Simulation summary

At the optB88-vdW level, NbWSi2 (Immm, no. 71) (remark: doubtful: it includes the strain energy of another functional's geometry) shows a formation enthalpy of 0.0 eV atom⁻¹.

At the r2SCAN meta-GGA level, GaIn3 (Cmmm, no. 65) shows a formation enthalpy of 0.1 eV atom⁻¹.

At the LAK level, ZrSiGeC (R3m, no. 160) (remark: doubtful: it includes the strain energy of another functional's geometry) shows a formation enthalpy of 0.0 eV atom⁻¹.

According to DFT (PBEsol), Al4MgCoO8 (F-43m, no. 216) has a formation enthalpy of -2.8 eV atom⁻¹.

At the rev-vdW-DF2 level, FeC2N2Te2 (C2/m, no. 12) shows a formation enthalpy of 0.3 eV atom⁻¹.

According to PET-OMat-S (machine-learned potential), Ag2BrI (R3m, no. 160) has a formation enthalpy of -0.4 eV atom⁻¹.

At the DFT-LDA level, Zr2PbBaO6 (Pmm2, no. 25) shows a formation enthalpy of -3.2 eV atom⁻¹.

According to SevenNet-0+D3(BJ) (machine-learned potential), ScSb3Se3Te3 (R3m, no. 160) has a formation enthalpy of -0.6 eV atom⁻¹.

According to DFT (PBE), Hf2CaSrO6 (P4/mmm, no. 123) has a formation enthalpy of -3.3 eV atom⁻¹.

At the DFT (PBEsol) level, Sn2Hf2S7Se (Cm, no. 8) shows a formation enthalpy of -0.9 eV atom⁻¹.

Measurements on SnTe (Fm-3m) find a formation enthalpy of -14.5 kcal/mol, or -0.314 eV/atom (298 K). At the r2SCAN meta-GGA level, rock-salt tin(II) telluride shows a formation enthalpy of -0.3 eV atom⁻¹.

At the DFT (PBE) level, MoWN (I-4m2, no. 119) (remark: doubtful: it includes the strain energy of another functional's geometry) shows a formation enthalpy of -0.2 eV atom⁻¹.